First-principles data

formula	symmetry	functional	bulk elastic modulus [GPa]
CdGa2SnP4	P-42m	r2SCAN+rVV10	78
Ba3Ru2O10	P-1	r²SCAN	75